DFT results

Within PBEsol ΔSCF on r²SCAN+rVV10 geometries, a C atom (bonded to 2 H and 2 C; one of 2 alike) of intact adsorbed trimethyl(pyrrolidino)silane on non-crystalline Al₂O₃ carrying 7.2 OH per nm² of surface (adsorbate coverage of 0.90 per nm²) (remark: its lab check passed, but had no case like this; one small patch, and a learned potential made the glass; the surface is metastable, as it has a lower form; a bond of the surface opens) is found to have a C 1s core-electron binding energy (CEBE) from the adsorbate-free substrate's vacuum level on a scale anchored to one measured line of 290.59 eV.
A C atom (in a molecule with no bond to the surface; bonded to 3 H and C) of intact adsorbed BuNH2 on non-crystalline SiO₂ carrying 4.1 OH per nm² of surface (adsorbate coverage of 0.69 per nm²) was studied in HSE06 ΔSCF on r²SCAN+rVV10 geometries (remark: its lab check passed, but had no case like this; one small patch, and a learned potential made the glass; the surface is metastable, as it has a lower form), where its C 1s core-electron binding energy (CEBE) from the adsorbate-free substrate's vacuum level on a scale anchored to one measured line equals 289.48 eV.